2H-silver gallate, neutral Ga_i center, 32-site supercell, all Δμ = 0 relative to the elemental phases | PBE | formation energy E_f 2.41 eV